DFT results

Q: What does LAK on r²SCAN geometries give for a Ga atom (bonded to 4 O; 2.99 Å from the defect) at interstitial H (charge +1; as a hydroxyl; nearest metals In at 2.6 Å, In at 2.7 Å, Ga at 3.0 Å, Ga at 3.0 Å and Zn at 3.4 Å) in glassy InGaZnO$_4$ (remark: such values missed their lab check; a learned potential made the glass)?
A: The quadrupole coupling C_Q of ⁷¹Ga is -20.3 MHz.